First-principles data

At the RPBE level, Sn3Ge3Se3TeS2 (Amm2) (remark: doubtful: it includes the strain energy of another functional's geometry) shows an energy of mixing from SnGeSeTe and SnGeSeS in the Amm2 structure of 6.659 meV/atom.